Computed values

Calculations on a layer of surface-bound CHC on (131)-oriented C54-TiSi$_2$ with silicon–titanium termination (unit cell with a < b < c) (1.11 nm² cell) with optB88-vdW//rev-vdW-DF2 (remark: not checked against measurements) yield a ΔE$_f$ per adsorbate at 0.9 nm^-2 vs. CH$_4$(g) and H$_2$(g), mean of 2.45 eV, a ΔE$_f$ per adsorbate at 1.8 nm^-2 vs. CH$_4$(g) and H$_2$(g), mean of 2.44 eV, a ΔE$_f$ per adsorbate at 2.7 nm^-2 vs. CH$_4$(g) and H$_2$(g), mean of 2.53 eV, a ΔE$_f$ per adsorbate at 4.5 nm^-2 vs. CH$_4$(g) and H$_2$(g), mean of 2.71 eV and a ΔE$_f$ per adsorbate at 5.4 nm^-2 vs. CH$_4$(g) and H$_2$(g), mean of 2.80 eV.

Calculations on SiCl/δ-Ni$_2$Si(100), Ni-terminated surface (lattice constants c > a > b) (1.05 nm² cell) with r2SCAN+rVV10//rev-vdW-DF2 (remark: not checked against measurements; at best metastable in rev-vdW-DF2) yield a mean formation energy per adsorbate at 11.5 per nm², referenced to SiH$_4$(g), HCl(g) and H$_2$(g) of -1.31 eV.

With optB88-vdW//rev-vdW-DF2, we obtain for an adlayer of OH on Si-terminated CoSi2(111) (1.12 nm² cell) (remark: not checked against measurements; the surface itself rearranges; lies above a mixture of thinner and denser layers in rev-vdW-DF2; may be far too high, as forms that rebuild the surface were set aside) a ΔE$_f$ per adsorbate at 16.1 nm^-2 vs. H$_2$O(g) and H$_2$(g), mean of -0.90 eV.

With rev-vdW-DF2, we obtain for an adlayer of Cp on Si-terminated tetragonal MoSi2(112) (1.65 nm² cell) (remark: not checked against measurements) a ΔE$_f$ per adsorbate at 0.6 nm^-2 vs. CH$_4$(g) and H$_2$(g), mean of 5.01 eV, a ΔE$_f$ per adsorbate at 1.2 nm^-2 vs. CH$_4$(g) and H$_2$(g), mean of 5.01 eV, a ΔE$_f$ per adsorbate at 1.8 nm^-2 vs. CH$_4$(g) and H$_2$(g), mean of 5.12 eV, a ΔE$_f$ per adsorbate at 2.4 nm^-2 vs. CH$_4$(g) and H$_2$(g), mean of 5.14 eV, a ΔE$_f$ per adsorbate at 3.0 nm^-2 vs. CH$_4$(g) and H$_2$(g), mean of 5.15 eV and a ΔE$_f$ per adsorbate at 3.6 nm^-2 vs. CH$_4$(g) and H$_2$(g), mean of 5.19 eV.

Calculations on a layer of CN adsorbed on the nickel/silicon-terminated (010) face of NiSi (indexed with b < a < c) (1.16 nm² cell) with rev-vdW-DF2 (remark: not checked against measurements) yield a mean formation energy per adsorbate at 0.9 per nm², referenced to CH$_4$(g), NH$_3$(g) and H$_2$(g) of 2.06 eV, a mean formation energy per adsorbate at 5.2 per nm², referenced to CH$_4$(g), NH$_3$(g) and H$_2$(g) of 2.12 eV, a mean formation energy per adsorbate at 6.9 per nm², referenced to CH$_4$(g), NH$_3$(g) and H$_2$(g) of 2.27 eV and a mean formation energy per adsorbate at 7.8 per nm², referenced to CH$_4$(g), NH$_3$(g) and H$_2$(g) of 2.44 eV.

Calculations on C$_2$H$_5$ overlayer on Ru(0001) (1.02 nm² cell) with r2SCAN+rVV10//rev-vdW-DF2 yield a ΔE$_f$ per adsorbate at 7.9 nm^-2 vs. CH$_4$(g) and H$_2$(g), mean of 1.21 eV and a ΔE$_f$ per adsorbate at 8.8 nm^-2 vs. CH$_4$(g) and H$_2$(g), mean of 1.45 eV.

Calculations on an adlayer of dmap on Ni(111) (0.85 nm² cell, dmap: 1-dimethylamino-2-propoxide) with r2SCAN+rVV10//rev-vdW-DF2 (remark: not checked against measurements; its magnetic state may differ from rev-vdW-DF2's) yield a ΔE$_f$ per adsorbate at θ = 3.5 nm⁻² (ref. CH$_4$(g), H$_2$O(g), NH$_3$(g), H$_2$(g)) of 3.91 eV and a ΔE$_f$ per adsorbate at θ = 4.7 nm⁻² (ref. CH$_4$(g), H$_2$O(g), NH$_3$(g), H$_2$(g)) of 4.21 eV.

Calculations on an adlayer of hfac on Ir(211) (1.82 nm² cell, hfac: hexafluoroacetylacetonate) with rev-vdW-DF2 (remark: not checked against measurements; a forced packing, past saturation) yield a ΔE$_f$ per adsorbate at θ = 3.3 nm⁻² (ref. H$_2$O(g), CH$_4$(g), HF(g), H$_2$(g)) of 8.94 eV and a ΔE$_f$ per adsorbate at θ = 3.8 nm⁻² (ref. H$_2$O(g), CH$_4$(g), HF(g), H$_2$(g)) of 9.67 eV.

Calculations on atomic cobalt adsorbed as a layer on Al/Co-terminated CoAl(110) (0.91 nm² cell) with RPBE//rev-vdW-DF2 (remark: not checked against measurements; at best metastable in rev-vdW-DF2; may include the slab's own magnetism) yield an average formation energy per adsorbate with respect to solid Co, 19.7 adsorbates/nm² of 0.35 eV.

Calculations on an adlayer of SiH on Mo(111) (1.2 nm² cell) with optB88-vdW//rev-vdW-DF2 (remark: lies above a mixture of thinner and denser layers in rev-vdW-DF2) yield a ΔE$_f$ per adsorbate at 3.3 nm^-2 vs. SiH$_4$(g) and H$_2$(g), mean of -2.00 eV.

With RPBE//rev-vdW-DF2, we obtain for an adlayer of CHC on Co(0001) (0.85 nm² cell) (remark: not checked against measurements) a ΔE$_f$ per adsorbate at 8.2 nm^-2 vs. CH$_4$(g) and H$_2$(g), mean of 3.93 eV.

Calculations on O adatom overlayer on Rh(111) (1.01 nm² cell) with optB88-vdW//rev-vdW-DF2 yield an average formation energy per adsorbate at a coverage of 1.0 nm⁻², relative to gas-phase O$_2$ of -2.23 eV, an average formation energy per adsorbate at a coverage of 4.0 nm⁻², relative to gas-phase O$_2$ of -2.16 eV, an average formation energy per adsorbate at a coverage of 6.0 nm⁻², relative to gas-phase O$_2$ of -2.05 eV, an average formation energy per adsorbate at a coverage of 7.9 nm⁻², relative to gas-phase O$_2$ of -1.98 eV, an average formation energy per adsorbate at a coverage of 9.9 nm⁻², relative to gas-phase O$_2$ of -1.81 eV and an average formation energy per adsorbate at a coverage of 11.9 nm⁻², relative to gas-phase O$_2$ of -1.64 eV.

Calculations on CN overlayer on Cu(111) (0.9 nm² cell) with r2SCAN+rVV10//rev-vdW-DF2 (remark: the surface itself rearranges) yield a mean formation energy per adsorbate at 7.8 per nm², referenced to CH$_4$(g), NH$_3$(g) and H$_2$(g) of 3.09 eV.

With RPBE//rev-vdW-DF2, we obtain for an adlayer of PtCp on Si-terminated PtSi(011) (axes b < a < c) (1.58 nm² cell) (remark: not checked against measurements; the surface itself rearranges) a mean formation energy per adsorbate at 3.8 per nm², against Pt(s), CH$_4$(g) and H$_2$(g) of 6.77 eV and a mean formation energy per adsorbate at 4.4 per nm², against Pt(s), CH$_4$(g) and H$_2$(g) of 6.85 eV.

With RPBE//rev-vdW-DF2, we obtain for an adlayer of atomic Br on Si-terminated Mo3Si(110) (1.35 nm² cell) (remark: not checked against measurements; the surface itself rearranges; at best metastable in rev-vdW-DF2) an average formation energy per adsorbate at a coverage of 11.1 nm⁻², relative to gas-phase Br$_2$ of -0.46 eV.

Calculations on CH$_3$C/Mo$_5$Si$_3$(110) adlayer system with Si termination (1.01 nm² cell) with RPBE//rev-vdW-DF2 (remark: not checked against measurements; at best metastable in rev-vdW-DF2) yield a ΔE$_f$ per adsorbate at 9.0 nm^-2 vs. CH$_4$(g) and H$_2$(g), mean of 2.69 eV.

With r2SCAN+rVV10//rev-vdW-DF2, we obtain for the (100) facet of HfN, Hf/N-terminated, with adsorbed NH$_2$ (1.03 nm² cell) (remark: not checked against measurements; lies above a mixture of thinner and denser layers in rev-vdW-DF2; the program warned about an electronic state) a ΔE$_f$ per adsorbate at 3.9 nm^-2 vs. NH$_3$(g) and H$_2$(g), mean of -1.43 eV and a ΔE$_f$ per adsorbate at 5.8 nm^-2 vs. NH$_3$(g) and H$_2$(g), mean of -1.46 eV.

With RPBE//rev-vdW-DF2, we obtain for an adlayer of OH on Al/Rh-terminated RhAl(110) (1.01 nm² cell) (remark: not checked against measurements; the surface itself rearranges) a ΔE$_f$ per adsorbate at 9.9 nm^-2 vs. H$_2$O(g) and H$_2$(g), mean of -0.25 eV, a ΔE$_f$ per adsorbate at 11.9 nm^-2 vs. H$_2$O(g) and H$_2$(g), mean of -0.24 eV and a ΔE$_f$ per adsorbate at 13.8 nm^-2 vs. H$_2$O(g) and H$_2$(g), mean of -0.19 eV.

With optB88-vdW//rev-vdW-DF2, we obtain for an adlayer of MeCp on Al/Sc-terminated Al3Sc(111) (1.16 nm² cell) (remark: not checked against measurements; the surface itself rearranges) a ΔE$_f$ per adsorbate at 3.4 nm^-2 vs. CH$_4$(g) and H$_2$(g), mean of 5.32 eV.

Calculations on the N-terminated (10$\bar{1}$1) surface of ε-phase TaN with a layer of adsorbed Br atoms (1.12 nm² cell) with optB88-vdW//rev-vdW-DF2 (remark: not checked against measurements) yield an average formation energy per adsorbate at a coverage of 0.9 nm⁻², relative to gas-phase Br$_2$ of -3.10 eV, an average formation energy per adsorbate at a coverage of 1.8 nm⁻², relative to gas-phase Br$_2$ of -3.11 eV, an average formation energy per adsorbate at a coverage of 3.6 nm⁻², relative to gas-phase Br$_2$ of -3.11 eV, an average formation energy per adsorbate at a coverage of 4.5 nm⁻², relative to gas-phase Br$_2$ of -2.88 eV, an average formation energy per adsorbate at a coverage of 5.4 nm⁻², relative to gas-phase Br$_2$ of -2.71 eV and an average formation energy per adsorbate at a coverage of 6.3 nm⁻², relative to gas-phase Br$_2$ of -2.56 eV.

Calculations on Al(ads) on NiAl(100) with Al termination (1.0 nm² cell) with rev-vdW-DF2 (remark: not checked against measurements; lies above a mixture of thinner and denser layers in rev-vdW-DF2) yield an average formation energy per adsorbate with respect to solid Al, 10.0 adsorbates/nm² of -0.17 eV.

With r2SCAN+rVV10//rev-vdW-DF2, we obtain for an atomic N adlayer on the Si-terminated ZrSi$_2$(021) surface (c < a < b) (0.92 nm² cell) (remark: not checked against measurements; the surface itself rearranges; at best metastable in rev-vdW-DF2; lies above a mixture of thinner and denser layers in rev-vdW-DF2) an average formation energy per adsorbate at a coverage of 15.3 nm⁻², relative to gas-phase N$_2$ of -1.11 eV.

With RPBE//rev-vdW-DF2, we obtain for the CN adlayer on the Si-terminated HfSi(210) surface (b < c < a) (1.07 nm² cell) (remark: not checked against measurements) a mean formation energy per adsorbate at 0.9 per nm², referenced to CH$_4$(g), NH$_3$(g) and H$_2$(g) of 2.55 eV, a mean formation energy per adsorbate at 1.9 per nm², referenced to CH$_4$(g), NH$_3$(g) and H$_2$(g) of 2.52 eV, a mean formation energy per adsorbate at 3.7 per nm², referenced to CH$_4$(g), NH$_3$(g) and H$_2$(g) of 2.57 eV, a mean formation energy per adsorbate at 5.6 per nm², referenced to CH$_4$(g), NH$_3$(g) and H$_2$(g) of 2.76 eV and a mean formation energy per adsorbate at 13.1 per nm², referenced to CH$_4$(g), NH$_3$(g) and H$_2$(g) of 3.94 eV.

With optB88-vdW//rev-vdW-DF2, we obtain for BH overlayer on Pt(111) (1.29 nm² cell) (remark: the surface itself rearranges; at best metastable in rev-vdW-DF2) a ΔE$_f$ per adsorbate at 21.8 nm^-2 vs. BH$_3$(g) and H$_2$(g), mean of -1.06 eV and a ΔE$_f$ per adsorbate at 22.5 nm^-2 vs. BH$_3$(g) and H$_2$(g), mean of -1.03 eV.